DFT results

DFT (r2SCAN) run on ScIrGe in Pnma finished: states at the Fermi level per eV per atom of its element (Sc 3d) = 0.33, states at the Fermi level per eV per atom of its element (Ir 5d) = 0.20, states at the Fermi level per eV per atom of its element (Ge 4s) = 0.013, states at the Fermi level per eV per atom of its element (Ge 4p) = 0.14
DFT (r2SCAN) run on cubic Hf2AgS4 in Fd-3m finished: states at the Fermi level per eV per atom of its element (Ag 4d) = 0.025, states at the Fermi level per eV per atom of its element (Hf 5d) = 1.26, states at the Fermi level per eV per atom of its element (S 3p) = 0.088